DFT results

compound, case, method, remark, result
gaseous AlH2(NEtMe2), name: (ethyldimethylamine)dihydridoaluminium, CCSD(T)//ωB97X-D3(BJ), not checked against measurements, first vertical ionization energy 5.99 eV; first adiabatic ionization energy 5.06 eV; adiabatic electron affinity 0.29 eV; anion VDE 0.79 eV
gaseous ZrCl(OEt), name: chloro(ethoxo)zirconium, CCSD(T)//ωB97X-D3(BJ), "not checked against measurements; a ground state's spin is unsure; not a one-electron transition, so may not be a spectrum's first strong band", first vertical ionization energy 6.74 eV